Compound; Space group; Case; Functional; Bulk modulus [GPa]; experiment
RbAgRuCl6; P312; -; MACE-MPA-0 (machine-learned potential); 11; -
Hf3ZrBi2P2; P3m1; -; DFT-PBEsol; 121; -
ZrPtSSe3; Pm; -; BEEF-vdW; 20; -
BaSrSn2Se4; P2/m; -; DFT-PBEsol; 48; -
BeMg3S2Te2; R3m; -; MACE-MPA-0 (machine-learned potential); 48; -
La2GaTe; Cmcm; -; DFT-PBEsol; 56; -
Nb2AlC; P6_3/mmc; lattice parameters set to Zr2AlC values; DFT (r2SCAN); 67; unstrained Nb2AlC (P63/mmc): bulk modulus = 208 GPa (anvil cell compression)
CaAg2GeS3Se; P2_1; -; PET-OMat-S (machine-learned potential); 33; -